Simulation summary

BiSbSTe2 in R3m, neutral Te interstitial, 35-atom cell, from the pure elements by PET-MAD-S 1.6+D3(BJ) (machine-learned potential) → E_f 2.02 eV